| Compound | System | Theory | Result |
|---|---|---|---|
| pristine Cu(111) | reaction Cu(dmap)2 → C10H23CuN2O2* + H* (by C-H scission; Cu(dmap)2 = bis(1-dimethylamino-2-propoxo)copper), lateral cell area: 1.48 nm² | r2SCAN+rVV10 | dTS(C–H) of the bond cleaved in the reaction 1.64 angstrom; lower limit of the transition-state imaginary frequency 789 1/cm |
| pristine Co(0001) | reaction Si(nPr)(OMe)3 → C6H15O3Si* + H* (by C-H scission; Si(nPr)(OMe)3 = trimethoxy(propyl)silane), lateral cell area: 1.47 nm² | r2SCAN+rVV10 | dTS(C–H) of the bond cleaved in the reaction 1.62 angstrom; lower limit of the transition-state imaginary frequency 749 1/cm; ZPE correction to the transition-state energy, relative to the separated reactants -0.16 eV |